[r2SCAN] Cu substituting Al at the metastable Σ5 (310)[001] symmetrical tilt grain boundary of θ-CuAl2, replacing Al at a distance of 1.5 Å from the grain-boundary plane, 0.91 nm² per antisite atom (remark: not checked against measurements): energy of the segregated solute minus that of the solute on a substitutional site in bulk CuAl2 = -0.50 eV